Calculated properties

compound & space group & system & method & γ$_{surf}$ [J/m²] \\
\hline
CuGeO$_{3}$($\bar{1}$ 1 1) surface & P$\bar{1}$ & - & r²SCAN+U+rVV10 & 1.32 \\
Ta$_{4}$BeB$_{3}$(0 0 1) surface & Pmm2 & - & DFT-r2SCAN & 3.31 \\
YMg$_{8}$Cu$_{4}$(1 1 0) surface & I4/mmm & - & DFT-r2SCAN & 1.01 \\
Tb$_{4}$Rh$_{7}$As$_{6}$(1 1 1) surface & Im$\bar{3}$m & - & DFT-r2SCAN & 1.26 \\
CaTa$_{2}$O$_{6}$(1 0 0) surface & Pm$\bar{3}$ & - & DFT-r2SCAN & 1.28 \\
Zn$_{26}$SnO$_{27}$(1 1 0) surface & F$\bar{4}$3m & - & DFT-r2SCAN & 0.98 \\
Nb$_{3}$Al$_{2}$C(1 1 1) surface & P4$_{1}$32 & - & DFT-r2SCAN & 2.49 \\
CdSnBi$_{2}$(1 0 1) surface & I$\bar{4}$2d & - & DFT-r2SCAN & 0.38 \\
Ti$_{3}$CO$_{3}$(0 0 1) surface & P2$_{1}$/m & - & DFT-r2SCAN & 0.84 \\
Rh$_{2}$CdSi(1 1 0) surface & P4/mmm & - & DFT-r2SCAN & 1.64 \\
MgInGaO4 & Imma & (211) surface & DFT-r2SCAN & 1.51 \\
BiGa$_{3}$Te$_{2}$(1 1 0) surface & I4/mmm & - & RPBE & 0.09 \\
NbAs & P-6m2 & (10-10) surface & DFT-r2SCAN & 2.18 \\
Sr2BiV3O11 & P-1 & (101) surface & r²SCAN+U & 0.46 \\
Nb3AlC & Cmcm & (010) surface & DFT-PBEsol & 2.63 \\
NaSn$_{4}$Se$_{5}$(3 1 0) surface & I4/m & - & r²SCAN+rVV10 & 0.32 \\
Ca$_{4}$Ti$_{4}$O$_{11}$(0 1 0) surface & P1 & - & r²SCAN+rVV10 & 1.29 \\
PbMg16Cd7Te8Se16 & Pm & (13-1) surface & DFT-r2SCAN & 0.37 \\
KAg$_{23}$S$_{8}$F$_{8}$(0 1 0) surface & P1 & - & DFT-r2SCAN & 0.34 \\
tetragonal LaBiOS$_{2}$(0 0 1) surface & - & - & r²SCAN+D4 & 0.26 \\
MoHgN2 & P6_3/mmc & (10-12) facet & r²SCAN+rVV10 & 1.96 \\
ZnNiSi$_{2}$O$_{6}$(1 1 0) surface & C2/c & - & r²SCAN+U & 1.05 \\
Ca2Hf3O8 & C2/m & (31-1) surface & DFT-r2SCAN & 0.98 \\
BiMg$_{2}$VO$_{6}$(2 1 2) surface & Pnma & - & DFT-r2SCAN & 0.85 \\
Ba$_{3}$Lu$_{4}$O$_{9}$(01$\bar{1}$5) surface & R32 & - & DFT-r2SCAN & 1.11 \\
Lu$_{4}$InN$_{3}$(0001) surface & P6$_{3}$/mmc & - & DFT-r2SCAN & 1.61 \\
LuTiTaO$_{6}$(0 3 1) surface & P2$_{1}$/c & - & DFT-r2SCAN & 1.33 \\
Pd4Cu5Si & P-1 & (201) surface & DFT-r2SCAN & 1.50 \\
Co$_{3}$Sn$_{5}$Si(1 1 0) surface & C2/m & - & DFT-r2SCAN & 0.96 \\
ZrSnO4 & I41/a & (112) surface & r²SCAN+rVV10 & 1.55 \\
BaV$_{3}$O$_{8}$(0 1 0) surface & P2$_{1}$/m & - & r²SCAN+U+rVV10 & 0.81 \\
Sc$_{8}$C$_{2}$N$_{3}$(1 1 1) surface & C2/m & - & DFT-r2SCAN & 1.50 \\